Computed values

- Mn-Fe-Pt-Ni compound Mn2FePtNi4 (space group P-1): MACE-MPA-0 (machine-learned potential) ΔH_mix relative to Fe3PtNi4 (C2/m) and Mn3PtNi4 (C2/m) -7.508 meV/atom